TiIrPtFe [Pmmm]
functional: r2SCAN+SOC
electronic density of states near the Fermi level (within about 0.2 eV): 0.532 states/eV per atom
highest spin magnetic moment among all atomic sites: 2.952 Bohr magnetons
magnitude of the largest atomic orbital magnetic moment: 0.066 Bohr magnetons